[r²SCAN] fcc-Al Σ9 ATGB with boundary planes (5 5 11) and (1 1 13) and rotation axis [1-10] (remark: may depend on the cell's size): shortest Al-Al distance = 2.64 Å